crystal, symmetry, case, functional, remark, magnetic moment [Bohr magnetons per atom]
BaTiNiAs2(100) surface, "I-4m2, No. 119", 12.0 Å film, vdW-DF-cx, -, 0.1
V2MnPd8(100) surface, "C2/m, No. 12", 13.2 Å film, r2SCAN, -, 0.8
orthorhombic LuFeO3(100) surface, "Pnma, No. 62", 11.0 Å film, r²SCAN+rVV10, -, 1.0
NiV2O6, "C2/c, No. 15", -, HSE06, -, 0.2
TaGeSb, -, "(100) film, about 7 Å thick (on the ordered crystal's own axes), with V for the outermost Ta", PBEsol, -, 0.3
PuCoC2(010) surface, "Amm2, No. 38", 6.7 Å film, rVV10, doubtful, 1.2
SrLaCoH6, F-43m, "(110) surface, 7.7 Å film", PBEsol+SOC, doubtful, 0.1
GdCuGa3, I4mm, "(100) surface, 4.1 Å film", r2SCAN, -, 1.4
Mn3Co(110) surface, "P4/mmm, No. 123", 3.9 Å film, PBEsol, doubtful, 1.1
RuCo2Al, "Fm-3m, No. 225", -, TASK, -, 1.2
FeCo4Ni(11-20) surface, "P3m1, No. 156", 6.1 Å film, HSE12, "doubtful: the cells may differ in a second way, such as a distortion that only some of them made, so their differences needn't come from the stated change", 2.0
NpAsS(100) surface, "P4/nmm, No. 129", 9.5 Å film, SOGGA, -, 1.2
MnCo3Ga4, "P4/mmm, No. 123", -, PBEsol+SOC, -, 0.3
FeCu3Sb4Te4, "Pm, No. 6", -, PBEsol, not the ground state, 0.2
Fe14CoNi, "I4/mmm, No. 139", -, PBEsol+SOC, -, 2.2
BaCaCo2O5, "P4/mmm, No. 123", -, HSE06, -, 0.8